First-principles data

(11-20)-oriented rhombohedral PbSnSeTe surface [R3m], film thickness 8.8 Å / DFT (r2SCAN) (remark: doubtful: it includes the strain energy of another functional's geometry) / surface energy: 0.25 J/m²
In5PAs4 [R3m], (11-20) surface, 6.4 Å film / DFT (PBEsol) / surface energy: 0.60 J/m²
(100)-oriented orthorhombic In2NAs surface [Pmn21], film thickness 7.8 Å / PET-OMat-S+D3(BJ) (machine-learned potential) / surface energy: 0.59 J/m²
CrMnTe2 [P-3m1], (11-20) surface, 8.2 Å film / DFT (PBEsol) / surface energy: 0.68 J/m²